Calculated properties

Pd3Co2In2 (C2/m), biaxially strained by +3% in the (100) plane
functional: r2SCAN
near-Fermi-level density of states (DOS, window half-width ≈ 0.2 eV): 0.480 states/eV per atom
spin polarization around the Fermi energy: -36.55 %
largest atomic spin magnetic moment: 1.936 μ_B

Mn2Cu9Sb (P4/mmm), external pressure of 1.5 GPa
functional: PET-OMat-S (machine-learned potential)
V/N: 13 Å³ per atom

BaPbCl4 (P4/mmm)
functional: QSGW
computed electronic band gap: 5.9 eV

zinc germanate (I-42d)
functional: rigid-ion Morse (force field)
modulus of rigidity (Hill average): 39.83 GPa
E_Hill: 108.4 GPa
C11: 150.2 GPa
C12: 101.2 GPa
C13: 128.0 GPa
C33: 186.1 GPa

Ba2FeZnN (P4/mmm)
functional: r2SCAN
remark: not the ground state; doubtful
D_calc: 5.732 g/cm³
mean nearest-neighbour (NN) spacing: 2.545 Å
lattice constant a: 5.775 Å
unit cell dimension c: 3.560 Å
mean distance d_avg of the 2 nearest atoms from the Fe site: 1.780 Å

Hf3TeSeS4, sheet
functional: PBEsol
electron affinity: 5.1 eV

MgCd2SnO4 (Imm2)
functional: PET-MAD-S 1.6 (machine-learned potential)
V/N: 17 Å³ per atom

Ir4Cd3Si (I4/mmm)
functional: PET-MAD-S 1.6 (machine-learned potential)
C44: 32.94 GPa
Poisson's ratio from the Hill-averaged bulk and shear moduli: 0.379
vL (polycrystal): 4.024 km s⁻¹
shear sound speed (polycrystalline): 1.776 km s⁻¹
Debye temperature from elastic constants: 238.8 K

AuSbSn (R-3m)
functional: BEEF-vdW
near-Fermi-level density of states (DOS, window half-width ≈ 0.2 eV): 0.422 states/eV per atom

AgAl2Se4 (P-42m)
functional: r2SCAN
V/N: 25 Å³ per atom

Ti3PtS8 (R-3m), external pressure of 1.5 GPa
functional: r2SCAN+D3(BJ)
V/N: 19 Å³ per atom

Ag3Ni (P4/mmm)
functional: r2SCAN
V/N: 16 Å³ per atom